formula & symmetry & case & theory & remark & result \\
\hline
AgFeZrO4 & Pnma & - & PBE+U & - & net spin moment 0.00 μB per atom \\
Ti$_{2}$N$_{2}$O & Cmc2$_{1}$, no. 36 & - & PBEsol & doubtful: it includes the strain energy of another functional's geometry & ΔE$_{f}$ -1.84 eV/atom \\
NbPbS$_{2}$ & P6$_{3}$/mmc, no. 194 & - & r2SCAN & - & calculated energy gap 0.00 eV \\
Co$_{2}$C (dicobalt carbide) & Pnnm, no. 58 & +2.4% (001) biaxial strain & PBE & - & maximum distance from C to its first-shell neighbors 1.937 Å; ε$_{⊥}$ (normal to the (001) plane) -2.008 % \\
Pb$_{3}$Be$_{3}$S$_{2}$Se$_{4}$ & P4mm, no. 99 & - & PBE & - & calculated energy gap 0.00 eV \\
IrPdSi2 & Pmc21 & - & rSCAN & - & density of states within about 0.2 eV of the Fermi energy 0.187 states/eV per atom \\
In$_{3}$AlGa$_{2}$P$_{6}$ & P31m, no. 157 & - & PBE+D4 & - & ΔE$_{f}$ -0.31 eV/atom \\
ZrTaSi$_{4}$ & Pmma, no. 51 & - & PBE & doubtful: it includes the strain energy of another functional's geometry & ΔE$_{f}$ -0.44 eV/atom \\
Pb$_{2}$ScTaO$_{6}$ (lead scandium tantalate) & Amm2, no. 38 & - & MACE-MPA-0 (machine-learned potential) & - & volume per atom 14.3 Å3/atom \\
PbSnO$_{2}$ & - & nanosheet, biaxially strained in plane by +1% & WC & doubtful & ionization potential 5.62 eV \\
MgZnAl$_{4}$O$_{8}$ & F$\bar{4}$3m, no. 216 & -2% uniaxial strain parallel to [001] & PBE & - & volume per atom 9.7 Å3/atom \\
ZnPbSe$_{2}$ & P4mm, no. 99 & - & PBE & - & density of states within about 0.2 eV of the Fermi energy 0.237 states/eV per atom; Fermi velocity averaged over the Fermi surface 5.483 10⁵ m/s \\
PtIrSi & F$\bar{4}$3m, no. 216 & - & PBE & - & ΔE$_{f}$ -0.05 eV/atom \\
MnFe$_{5}$Ni$_{6}$ & P4/mmm, no. 123 & - & WC & - & density of states within about 0.4 eV of the Fermi energy 0.969 states/eV per atom; electron spin polarization in an energy window around E$_{F}$ -1.07 %; maximum spin magnetic moment on a single atom 2.489 μ_B \\
Al$_{4}$AsSb$_{3}$ & I$\bar{4}$2m, no. 121 & - & PBE0@PBE & - & calculated minimum direct band gap 2.244 eV \\
PbMgSeTe & R3m, no. 160 & - & PET-OMat-S (machine-learned potential) & - & volume per atom 28.2 Å3/atom \\